[rev-vdW-DF2] AlH2I adsorbed on Mo(110) (remark: a bond is so stretched that an adsorbate may be little more than its pieces): shortest adsorbate-to-substrate Al–Mo bond distance = 2.62 Å, shortest adsorbate-to-substrate H–Mo bond distance = 1.84 Å, shortest adsorbate-to-substrate I–Mo bond distance = 2.83 Å, largest Al-H bond length inside the adsorbate = 1.80 Å